| Crystal | Symmetry | System | Theory | Remark | ¹³⁹La Fermi contact hyperfine coupling [MHz] | Anisotropic ¹³⁹La hyperfine coupling constant b (A∥ = a + 2b) [MHz] |
|---|---|---|---|---|---|---|
| hexagonal La2O3 | P-3m1 | Hf on La's site next to a vacancy of O, charge 0, spin 1/2, on the O site with 4 La at a mean 2.39 Å, about Cs symmetry, nucleus: La with 7 O at 2.37 to 2.88 Å, 3.75 Å from the atom with the most spin, mean of 2 alike | DD-PBE0 on HSE06 geometries | hardly checked against measurements for such a metal; this charge is never the stable one; the orbital term is left out, and may be large; the isotropic part lacks core polarization | -14.3 | 2.34 |